First-principles data

crystal & symmetry & case & method & remark & electron affinity [eV] \\
\hline
Mg2TaN3 & Cmc21 & (100) slab, 5.1 Å film & r2SCAN & - & 2.0 \\
Pt3PdSe8 & R-3m & sheet, 1 layer & HSE06+D3(BJ) & - & 4.7 \\
Mg2Cd3Se2Te3 & Imm2 & (010) slab, 6.7 Å film & LDA & - & 4.0 \\
InCrS3 & - & sheet & PBEsol & doubtful: this method may have relaxed the cell to another structure than the given one & 5.5 \\
GeBiTe3 & P-31m & sheet, 2 layers & HSE06+D3(BJ) & - & 4.2 \\
InAl4P2As3 & Imm2 & (100) slab, 6.0 Å film & PBEsol+D3(BJ) & - & 5.0 \\
Li2BaSrSb2 & P-3m1 & (11-20) slab, 4.8 Å film & HISS & - & 2.1 \\
Hf2ZrS3Se3 & P31m & sheet, 3 layers & HSEsol+SOC & doubtful & 5.1 \\
Cd2HgO3 & Imm2 & (010) slab, 5.4 Å film & HISS+SOC & - & 4.7 \\
CaHfO3 & R-3 & (0001) slab, 10.1 Å film & HSE06 & - & 0.6 \\
Cu2SiO3 & Cmc21 & (110) slab, 4.7 Å film & LDA & - & 4.9 \\
BaSiF6 & R-3m & (11-20) slab, 3.6 Å film & PBEsol & - & 1.8 \\
HgIn2PbCl4 & C2/m & (010) surface, 10.8 Å film & HSE06 & - & 3.1 \\
CdI2 & R-3m & sheet, 4 layers & HSE06+D3 & - & 3.6 \\
SrScAgSeTe2 & Cmcm & (110) slab, 8.1 Å film & r2SCAN & - & 3.6 \\
AgBi3O4Br2 & Amm2 & (110) slab, 7.8 Å film & PBEsol & - & 3.5 \\
TlPS3 & Immm & (110) slab, 20.5 Å film & PBEsol & - & 4.1 \\
LiInSe2 & R-3m & (11-20) slab, 11.7 Å film & rev-vdW-DF2 & - & 4.4 \\
Mn2NiO8 & P-3 & sheet, 2 layers & r2SCAN & - & 7.1 \\
Hf2CN4 & P-3m1 & (10-11) slab, 5.7 Å film & HSE06 & - & 2.3 \\
TlCdInBr6 & - & (11-20) film, about 10 Å thick, with Cl for the outermost Br & HISS+SOC & - & 3.8 \\
Pb2SeTe & Pmn21 & (100) slab, 4.5 Å film & TM & - & 3.4 \\
CsInBr3 & P-1 & (010) surface, 15.0 Å film & r2SCAN & - & 2.8 \\
NaBGeO4 & I-4 & (100) slab, 7.2 Å film & HSEsol+SOC & - & 1.7 \\
GeSi5 & R32 & (0001) slab, 12.7 Å film, hydrogen-capped & HSE06 & - & 3.5 \\
Ba3Y2O6 & I4/mmm & (101) slab, 4.3 Å film & HSE06 & - & 1.2 \\
NaGeP & P63mc & (10-10) slab, 12.5 Å film & HISS & - & 3.5 \\
Pb4CdS3Se2 & I4mm & (100) slab, 4.2 Å film & TPSS & - & 3.2 \\
Hf2Zr3S7Se3 & - & sheet & r2SCAN & - & 5.1 \\
SbSe2 & C2/m & sheet, 1 layer & rVV10 & - & 4.2 \\
Cs2PtF6 & P-3m1 & (11-20) surface, 9.3 Å film & HSE06 & - & 3.2 \\
LiNbO2 & R3m & (11-20) slab, 7.2 Å film & r2SCAN+D3(BJ) & - & 2.7 \\